Calculated properties

Q: What does DFT (PBEsol) give for SrLiO2 (P4/mmm) (on the lattice of SrAgO2) (remark: doubtful)?
A: The Drude plasma energy (along c) is 1.333 eV and the resistivity times mean free path, ρλ (along c) is 38.64 10⁻¹⁶ Ω m².

Task: estimate the DFT (PBEsol) result for RhPdZnGa (No. 99) (remark: doubtful).
Answer: Drude plasma energy (along c) 4.651 eV